crystal  symmetry  method  result
LaAuGa  C2/m, #12  r²SCAN  electrons per atom (filled shells, La 5d) 2.1; band centre from the Fermi level (filled shells, La 5d) -2.45 eV; electrons per atom (filled shells, La 4f) 0.2; band centre from the Fermi level (filled shells, La 4f) -1.84 eV; electrons per atom (filled shells, Au 5d) 9.5; band centre from the Fermi level (filled shells, Au 5d) -4.83 eV
K3Cu2PdBr9  P-3m1, #164  r2SCAN+U+rVV10  electrons per atom (filled shells, Br 4p) 5.5; band centre from the Fermi level (filled shells, Br 4p) -2.33 eV
Sr2ZnNi2(PO4)4  P1, #1  r2SCAN+U  electrons per atom (filled shells, O 2p) 5.0; band centre from the valence band top (filled shells, O 2p) -3.03 eV
Sc3HfAl4  Pmma, #51  r²SCAN  electrons per atom (filled shells, Sc 3d) 1.9; band centre from the Fermi level (filled shells, Sc 3d) -1.76 eV; electrons per atom (filled shells, Hf 5d) 3.3; band centre from the Fermi level (filled shells, Hf 5d) -1.96 eV; electrons per atom (filled shells, Al 3p) 2.4; band centre from the Fermi level (filled shells, Al 3p) -2.78 eV
Cu2(PO4)F  C2/c, #15  r²SCAN  electrons per atom (filled shells, Cu 3d) 9.2; band centre from the valence band top (filled shells, Cu 3d) -1.90 eV; electrons per atom (filled shells, P 3p) 1.0; band centre from the valence band top (filled shells, P 3p) -6.17 eV; electrons per atom (filled shells, O 2p) 5.1; band centre from the valence band top (filled shells, O 2p) -4.03 eV
LaMg7  P-6m2  r²SCAN  electrons per atom (filled shells, La 5d) 3.6; band centre from the Fermi level (filled shells, La 5d) -1.34 eV; electrons per atom (filled shells, La 4f) 0.1; band centre from the Fermi level (filled shells, La 4f) -0.84 eV
TaNiIrPt  I-4m2, #119  r²SCAN  electrons per atom (filled shells, Pt 5d) 8.8; band centre from the Fermi level (filled shells, Pt 5d) -4.25 eV
TaCoAs  P-62m  r²SCAN  electrons per atom (filled shells, As 4p) 3.6; band centre from the Fermi level (filled shells, As 4p) -5.72 eV